DFT results

VSe$_2$H, ultrathin sheet, bilayer, parallel stacking, Se over V by LDA => ionization energy 5.63 eV
CoNi3Ge2 (P4mm) by r2SCAN => lattice constant a 3.451 Å, lattice constant c 6.014 Å, density 8.818 g/cm³, mean distance to the nearest neighbour 2.311 Å, mean distance from Co to its 9 nearest neighbours 2.577 Å
Co2Cu2NiAg (Cm), 2 + 2 superlattice by PBEsol => net magnetic moment 0.60 μB/atom
CdSiAsP (I2$_1$2$_1$2$_1$, #24), 1/1 SL by SevenNet-l3i5+D3(BJ) (machine-learned potential) => volume 22.4 Å³/atom
OsRuN$_4$ (Pmn2$_1$, #31), 2/2 SL by r2SCAN => density 10.67 g/cm³, mean distance to the nearest neighbour 1.595 Å, lattice constant a 2.693 Å, lattice constant b 9.811 Å, lattice constant c 4.092 Å, mean distance from Ru to its 6 nearest neighbours 2.088 Å
Au$_2$Ga (Pnma, #62) by HSE06 => density of states within about 0.4 eV of the Fermi level 0.206 states/eV per atom
Mg$_2$NiAl (P6$_3$/mmc, #194) by r2SCAN => volume 16.6 Å³/atom
2H-tantalum disulfide (P6$_3$/mmc, #194) by HISS => density of states within about 0.4 eV of the Fermi level 0.528 states/eV per atom